evGW0@r²SCAN run on La₃NbO₇ (Cmcm, No. 63) finished: theoretical bandgap energy = 4.9 eV; vs measured: La3NbO7 (phase not stated): band gap = 3.9 eV (powder)